Calculations on an added F atom (bonded to 1 Si at 1.61 Å; 0.9 Å into the amorphous HfO2 from the interface) at a Si dangling bond (backed by three Si) with added F (charge 0; 0.1 Å into the amorphous HfO2 from the interface) in a stack of HfO₂-covered Si(001) with r2SCAN ΔSCF on HSE06 geometries (remark: atoms' shifts narrowly missed their lab check; one small model of the interface) yield a core-level F 1s binding energy (from the valence band maximum of Si, calibrated to one measured line) of 685.28 eV.
With r2SCAN ΔSCF on r2SCAN+rVV10 geometries, we obtain for an F atom (bonded to C; one of 3 alike) of intact adsorbed CF3COOH on bare monoclinic ZrO2(-111) (coverage 0.75 per nm²) (remark: its lab check passed, but had no case like this; at best metastable, as a reacted form is lower; a bond of the surface opens) a core-level F 1s binding energy (from the vacuum level of the adsorbate-free surface, calibrated to one measured line) of 692.77 eV.
Calculations on an added F atom (bonded to 1 Ga at 1.97 Å, 1 Zn at 2.14 Å and 1 In at 2.21 Å; 3.0 Å into the amorphous InGaZnO4 from the interface) at an O vacancy with added H and F (charge +2; 2.9 Å into the amorphous InGaZnO4 from the interface) in a stack of a-SiO₂-coated a-InGaZnO₄ with HSE06 ΔSCF (remark: atoms' shifts narrowly missed their lab check; one small model of the interface; includes a wider rearrangement of the stack) yield a core-level F 1s binding energy (from the valence band maximum of amorphous InGaZnO4, calibrated to one measured line) of 683.20 eV.
With HSE06 ΔSCF on r2SCAN+rVV10 geometries, we obtain for an F atom (bonded to C; one of 2 alike) of intact adsorbed CF2 on amorphous Al₂O₃ surface with F at an areal density of 7.2 atoms/nm² (coverage 0.90 per nm²) (remark: its lab check passed, but had no case like this; one small patch, and a learned potential made the glass; the surface is metastable, as it has a lower form; at best metastable, as a reacted form is lower; less sure, as electrons probably drifted into a level that the hole pulls down) a core-level F 1s binding energy (from the vacuum level of the adsorbate-free surface, calibrated to one measured line) of 696.50 eV.
With HSE06 ΔSCF on r2SCAN+rVV10 geometries, we obtain for a surface F atom (bonded to Al; 0.1 Å below the adsorbate-free surface's top heavy atom; one of 2 alike) beside intact adsorbed HF on partially F-terminated AlN(0001) (three F to every four top Al atoms) (coverage 1.00 per nm²) (remark: its lab check passed, but had no case like this; the slab has an unscreened polarization field; partly dissociated, with a bond stretched by over 18%; the slab's own field lowers the top's lines by roughly 0.55 eV against the substrate's; a bond of the surface opens) a core-level F 1s binding energy (from the vacuum level of the adsorbate-free surface, calibrated to one measured line) of 690.53 eV.
With LAK ΔSCF on r2SCAN geometries, we obtain for an added F atom (bonded to 2 Hf at 2.11 to 2.35 Å with an angle of 144°; 2.4 Å into the monoclinic HfO2(010) from the electrode's outer plane) at F on O's site (2.4 Å into the monoclinic HfO2(010) from the electrode's outer plane) in a stack of monoclinic HfO₂(010) with platinum(111) top and bottom electrodes (remark: atoms' shifts narrowly missed their lab check; one small model of the interface; the oxide's binding energies are probably too high) a core-level F 1s binding energy (from the Fermi level, calibrated to one measured line) of 684.26 eV.
With r2SCAN ΔSCF on r2SCAN+rVV10 geometries, we obtain for an F atom (bonded to Hf of the surface; accepting an H bond from O) of reacted XeF2 (split into Xe (with no bond to the surface) and 2 × F (on Hf)) on hydroxylated monoclinic HfO2(001), with 7.6 bridging OH per nm² (coverage 0.95 per nm²) (remark: its lab check passed, but had no case like this; other products may be lower) a core-level F 1s binding energy (from the vacuum level of the adsorbate-free surface, calibrated to one measured line) of 688.44 eV.
Calculations on an F atom (bonded to Ta, and to Si of the surface) of intact adsorbed TaF5 on pristine NiSi(010) in the Pnma setting with b as the smallest lattice parameter (coverage 0.89 per nm²) with RPBE ΔSCF on r2SCAN+rVV10 geometries (remark: its lab check passed, but had no case like this; the thin slab distorts; the surface is metastable, as it has a lower form; partly dissociated, with a bond stretched by over 18%; at best metastable, as a reacted form is lower) yield a core-level F 1s binding energy (from the Fermi level, calibrated to one measured line) of 685.98 eV.